r²SCAN+rVV10 run on clean Ru(10-10) surface after uptake of 4.4 F atoms/nm², reaction HF(g) → F(surface) + 1/2 H2(g), 0.92 nm² slab cell (remark: this method missed its lab check; its electronic state is in doubt; r2SCAN+rVV10's magnetism here may be an artefact) finished: mean energy of reaction for building up this coverage from zero = -0.75 eV
r²SCAN run on Ti2AlN [P63/mmc], La on Al's site (remark: not checked against measurements) finished: defect formation energy of dissolved La, chemical potentials fixed by bulk La and bulk Al = 3.01 eV
LAK on r²SCAN geometries run on amorphous Ga-Zn-O with Ga:Zn = 5:1, O atom (bonded to 3 Ga; 4.00 Å from the defect) at an O vacancy with one H 3.9 Å away (charge +1; as H on metal; the missing O was bonded to 3 Ga; the metals nearest to the vacant site are Ga at 1.8 Å, Ga at 2.1 Å, Ga at 2.4 Å, Ga at 2.9 Å and Ga at 3.2 Å) (remark: such values missed their lab check; a learned potential made the glass) finished: C_Q (e²qQ/h) of ¹⁷O = -4.54 MHz
B2GP-PLYP-D3(BJ)//ωB97X-D3(BJ) run on gaseous Mo(EtCp), name: (ethylcyclopentadienyl)molybdenum (remark: this method's mean absolute error is over its lab check's limit) finished: electron affinity (adiabatic) = 0.95 eV
harmonic transition-state theory on r²SCAN+rVV10//rev-vdW-DF2 run on reaction SiH2Cl2* → SiHCl2* + H* on Si-terminated IrSi(011) (axes b < a < c) precovered with 10.2 F per nm², slab cell with a surface area of 1.57 nm² (remark: the same calculation in rev-vdW-DF2 missed its lab check on clean surfaces' barriers; the surface itself rearranges; the layer rearranges into a lower form than its reference; an adsorbed state may be short-lived; it may split as it lands; the layer has a lower arrangement that the search missed; counts from the reactant's rearranged layer; the search may have missed a lower arrangement of the layer; may include a further rebuilding of the surface) finished: log10 of the forward rate coefficient in s⁻¹ at 200 °C = 7.8, log10 of the forward rate coefficient in s⁻¹ at 300 °C = 8.6, log10 of the forward rate coefficient in s⁻¹ at 400 °C = 9.1
rev-vdW-DF2 run on Ni(Me-amd)2 adsorbed on Al-terminated NiAl(100), Me-amd: N,N'-dimethylacetamidinate (remark: some starts fell apart, so it may be short-lived) finished: minimum bond length from adsorbed-species nickel to surface aluminum = 2.36 Å, minimum Ni-Ni bond length between adsorbate and surface = 2.75 Å, minimum bond length from adsorbed-species nitrogen to surface aluminum = 1.94 Å, minimum bond length from adsorbed-species carbon to surface aluminum = 2.14 Å, longest Ni-N bond length in the adsorbate = 2.03 Å, longest C-N bond length in the adsorbate = 1.52 Å
transition-state theory on RPBE//r²SCAN+rVV10 run on α-cristobalite SiO2(101) terminated by 4.9 non-geminal single silanol groups per nm², reaction O-Co(C5H5)* + MeOH → O-Co(OMe)* + CpH (co-reactant's ligand exchange; following O-H* + CoCp2 → O-Co(C5H5)* + CpH; the grafted Co is bonded to one O and one OH of the surface), in-plane supercell area 1.63 nm² (remark: r2SCAN+rVV10 missed its lab check on barriers; a spin crossing wasn't calculated; the reference surface isn't in its lowest form; the reference surface relaxed to a lower form) finished: log₁₀ of the rate of crossing the barrier from the gas, per free site, in s⁻¹, at p = 1 Torr and T = 100 °C = -10.1, log₁₀ of the rate of crossing the barrier from the gas, per free site, in s⁻¹, at p = 1 Torr and T = 200 °C = -7.8, log₁₀ of the rate of crossing the barrier from the gas, per free site, in s⁻¹, at p = 1 Torr and T = 300 °C = -6.3, log₁₀ of the rate of crossing the barrier from the gas, per free site, in s⁻¹, at p = 1 Torr and T = 400 °C = -5.3
PBEsol + Kubo-Greenwood run on Nb3Al in the amorphous state, simulated melt quench, clamped nuclei (remark: the same calculation in r2SCAN missed its lab check on glasses; not fully relaxed; a learned potential made the glass) finished: zero-temperature resistivity = 122 μΩ·cm
HISS run on interstitial H atom close to the interface of amorphous HfO2 with single-layer MoS2, 0.5 Å into the amorphous HfO2 from interface 2, bonded to 1 O at charge +1, bonded to 1 S at charge -1, Fermi level at the VBM of monolayer MoS2, against H2 molecules (remark: one site in one model; not checked against measurements) finished: ΔE_f, charge state +1 = -2.98 eV, ΔE_f, charge state -1 = 3.24 eV
HSE run on an N vacancy with added H near the interface of Si2N2O on Si(001), 0.2 Å into the Si from interface 1 (remark: one site in one model; a metastable level; the passivant doesn't stay bonded at the defect; includes a wider rearrangement of the stack; its depth differs with its charge; this method missed its lab check) finished: Fermi energy relative to the Si VBM at which charge states +2 and +1 are equally stable = 0.15 eV
HSE run on aluminium nitride, complex of a Zn-for-Al substitution and a Zn-for-Al substitution, charge -1, spin 1/2, about Cs symmetry, nucleus: Zn with 4 N at 1.99 to 2.04 Å, part of the defect, 2.03 Å from the atom with the most spin (remark: the isotropic part lacks core polarization) finished: ⁶⁷Zn principal hyperfine coupling constant (smallest in magnitude) = -20.5 MHz, intermediate-magnitude principal value of the ⁶⁷Zn hyperfine tensor = -30.5 MHz, largest-magnitude principal value of the ⁶⁷Zn hyperfine tensor = -39.5 MHz
RPBE//rev-vdW-DF2 run on the reaction AlH2(Cp)* → AlH(Cp)* + H* on Al-terminated D023-ZrAl3(110) finished: forward barrier E_a,fwd, referenced to the adsorbed reactant = 0.34 eV, transition-state energy referenced to the vapor-phase reactant = -1.21 eV
GGA-PBEsol run on perovskite BaZrO3 with 1 Mg substituting for Zr and 1 O vacancy per 8 formula units, most stable ordering identified (Cm), optimized at zero stress (remark: not checked against measurements) finished: computed band gap E_g = 2.91 eV
r²SCAN+rVV10//rev-vdW-DF2 run on reaction SiHCl3* → SiHCl2* + Cl* on Ru/Si-terminated CsCl-type RuSi(110) precovered with 12.3 O per nm², slab cell with a surface area of 0.97 nm² (remark: the same calculation in rev-vdW-DF2 missed its lab check on clean surfaces' barriers; the layer has a lower arrangement that the search missed; the barrier may be too high, as the path starts above the reactants' lowest state; the surface itself rearranges; counts from the reactant's rearranged layer; the top may be too high, as its layer is in a higher form than the reactant's; the search may have missed a lower arrangement of the layer; may include a further rebuilding of the surface) finished: transition-state energy referenced to the vapor-phase reactant = 2.65 eV
LAK ΔSCF on r²SCAN geometries run on TiN(001)/m-HfO2(010)/TiN(001) stack with 7.5 extra O atoms per nm², O atom (bonded to 2 Ti at 1.92 to 2.11 Å and 1 Hf at 2.07 Å; 2.9 Å from the defect's centre; 1.8 Å into the monoclinic HfO2(010) from the electrode's outer plane) at N on O's site (1.5 Å into the monoclinic HfO2(010) from the electrode's outer plane) in a stack (remark: atoms' shifts narrowly missed their lab check; one small model of the interface; includes a wider rearrangement of the stack) finished: E_B(O 1s, with defect) − E_B(O 1s, same atom without defect) = -0.71 eV
r²SCAN+rVV10 run on orthorhombic (Pca2_1) ZrO2(001) ferroelectric capacitor with Ti-terminated TiN(111) electrodes at zero bias, 8 cation planes thick, rock-salt TiN strained to fit the film, abrupt single-domain model, polarization counted from cubic fluorite, with 1/2 O removed and 1/2 N added for each outermost cation at its top interface, polarized toward the top interface, at the interface that the polarization points away from (remark: not checked against measurements) finished: distance along the interface normal from the film's last cations to the 1st electrode layer = 2.77 Å, electrode rumpling (first atomic layer) = 0.15 Å, net Bader charge on the half of the electrode adjacent to the interface = 5.87 e/nm², average atoms-in-molecules (AIM) charge q(O) of the film's outermost oxygen = -1.41 e, maximum O–cation rumpling at the film's termination (positive for O outward) = 1.64 Å
HISS run on vacant O site near the amorphous SiO2/monolayer MoS2 interface, depth 7.3 Å in a-SiO2 from interface 2, 2-fold Si-coordinated site, E_F = E_V(1L-MoS2), O2 molecule as reference (remark: one site in one model; not checked against measurements) finished: ΔE_f, charge state +1 = 7.10 eV, ΔE_f, charge state 0 = 6.09 eV
r²SCAN run on MgZn7Se8 [F-43m], Mn on Mg's site, an ordered alloy finished: net atomic charge of Mn from Bader analysis, defect charge state 0 = 1.13 e
ωB97X-D3(BJ) run on ligand redistribution RhCl3(g) + SiH2Cl2(g) → RhHCl2(g) + SiHCl3(g) (remark: a ground state's spin is unsure) finished: length of the reacting Rh–Cl bond in the first reactant = 2.16 Å, Mayer bond order of the reacting Rh-Cl bond in the first reactant = 1.09, net charge on the Rh atom in reactant 1 by Hirshfeld partitioning = 0.47 e
r²SCAN-D4/SMD//B3LYP-D4 run on Si–Si bond oxidation by H2O2 in the presence of HF in water (Si(SiH3)3-SiH3 cluster model of Si), stepwise oxidation by 1 molar preassociated etchant with 3 added explicit waters (remark: this method missed its lab check; the change with temperature is unreliable) finished: decadic logarithm of the Eyring–Polanyi rate per bond in s⁻¹ at 80 °C with the pre-formed etchant complex at 1 mol dm⁻³ = -1.7
LAK on r²SCAN geometries run on amorphous In-Ga-O with In:Ga = 1:2, O atom (bonded to 2 In and 1 Ga; 3.49 Å from the defect) at interstitial H (charge +1; as a hydroxyl; nearest metals Ga at 2.5 Å, Ga at 2.6 Å, Ga at 2.8 Å, Ga at 2.9 Å and In at 3.1 Å) (remark: such values missed their lab check; a learned potential made the glass; includes a lasting rearrangement of the glass) finished: C_Q (e²qQ/h) of ¹⁷O = 5.86 MHz
r²SCAN+rVV10 run on tetragonal (P42/nmc) ZrO2 with La on 6.25% of the cation sites and compensating vacancies on 1.56% of the O sites, clamped to the polar phase's (111) plane at +1% biaxial strain, in its own lowest orientation, one quasi-random Zr30La2O63 cell (remark: this method missed its lab check) finished: total energy difference with respect to the Pca2_1 ferroelectric film = 0.9 meV per formula unit
r²SCAN+rVV10 run on isolated Rh adatom on Cl-passivated Si(111) with one Cl per top-layer Si atom (remark: the saddle lies beneath the surface; may depend on the cell and k-mesh) finished: nearest Si neighbor distance in the transition-state geometry of the most favorable hop = 2.33 Å, adatom z coordinate at the saddle point of the easiest hop, with the clean surface's topmost atom at z = 0 = -4.03 Å, magnitude of the adatom's Hirshfeld spin moment at the transition state of the lowest-barrier hop = 0.00 Bohr magnetons
HSE run on interstitial O near the interface of amorphous SiO2 on amorphous InGaZnO4, 5.1 Å into the amorphous InGaZnO4 from interface 1, bonded to 1 O at charge +2, bonded to 1 Ga + 1 In + 1 Zn at charge 0, Fermi level at the VBM of amorphous InGaZnO4, against O2 molecules (remark: one site in one model; includes a wider rearrangement of the stack; its depth differs with its charge; not checked against measurements) finished: ΔE_f, charge state +1 = -0.18 eV
BEEF-vdW on rev-vdW-DF2 geometries run on clean rutile TiO2(110), ordered monolayer of the thiol C6HF5S (R-SH → RS* + H*, R = pentafluorophenyl, H* on a surface anion) (remark: not checked against measurements; sensitive to the slab's thickness; a small difference, which magnifies errors) finished: differential reaction energy per molecule from 2.09 to 2.61 molecules/nm² (negative = favorable) = -0.2 eV
LAK on r²SCAN geometries run on amorphous mixed oxide of indium, gallium and zinc in the atomic proportions 5:1:6, Zn atom (bonded to 4 O; 2.70 Å from the defect) at two interstitial H from a split H2 (charge 0; as one H on metal and a hydroxyl; the metals nearest to either H are Zn at 1.7 Å, Zn at 1.8 Å, In at 2.7 Å, Zn at 2.7 Å and Zn at 2.7 Å) (remark: such values missed their lab check; a learned potential made the glass) finished: ⁶⁷Zn quadrupolar coupling constant C_Q = 19.9 MHz
HSE06//r²SCAN+rVV10 run on m-ZrO2(-111), clean before modification, with 6.8 O nm⁻² converted to 2 Br each, 1.33 nm² slab cell (remark: a rebuilt layer, which a real surface needn't reach) finished: highest occupied state of the slab's upper half relative to the vacuum level = -7.77 eV, E_LUMO − E_vac for the upper half of the slab = -4.37 eV
rev-vdW-DF2 run on bare Ta(110) surface, ordered monolayer of the sulfonic acid C10H5F17O3S (R-SO3H → RSO3* + ½ H2, R = 1H,1H,2H,2H-perfluorodecyl), molecular coverage 2.61 nm⁻², 1 per periodic cell (remark: this kind of calculation missed its lab check; such tilts were far too large) finished: tail-group tilt (from surface normal) = 50 degrees
HSE06 on r²SCAN geometries run on amorphous mixed oxide of indium, gallium and zinc in the atomic proportions 3:2:1, O atom (bonded to 1 In, 2 Ga and 1 Zn at 1.89 to 2.13 Å), defect-free, melt-quenched sample 8 (remark: such values missed their lab check; a learned potential made the glass) finished: C_Q (e²qQ/h) of ¹⁷O = -2.77 MHz
GGA-PBEsol run on β-Si3N4(0001) with 6.0 NH2/nm² and 6.0 NH/nm², band of the wag of CH2 bonded to C and N (mixed with the umbrella of CH3 bonded to C; one mode per cell) at the reacting site after the step N-Hf(NH2)(NEtMe)2* + NH3 → N-Hf(NH2)2(NEtMe)* + HNEtMe (earlier: Hf(NEtMe)4 binds at N-H and loses NEtMe as HNEtMe, then NH3 replaces the grafted group's NEtMe with NH2, releasing HNEtMe), 1.5 nm² per periodic cell (remark: not checked against measurements; the product may have lower forms; rough, from few k-points) finished: I_IR per cell (in-plane, x + y) = 50 km/mol
HSE06 ΔSCF on r²SCAN+rVV10 geometries run on hydroxylated monoclinic HfO2(-111) slab carrying 2.3 terminal OH groups, 2.3 bridging OH groups and 2.3 H2O molecules per square nanometer of surface, Cl atom (bonded to Si, and to Hf of the surface; accepting an H bond from O) of intact adsorbed SiMe3Cl, coverage = 0.76/nm2 (remark: not checked against measurements) finished: core-level shift (CLS) of Cl 2p3/2 with respect to Cl bound to Si in the free chlorotrimethylsilane molecule = -0.32 eV
RPBE//rev-vdW-DF2 run on Ru(cyclo[CH2CHCHCHCHCH])(CO)3 adsorbed on Al/Ru-terminated RuAl(110) (remark: the same calculation in rev-vdW-DF2 missed its lab check; a ligand is bound by another atom than usual) finished: reaction energy to form it from solid ruthenium and gaseous CH4, H2O and H2 = 12.33 eV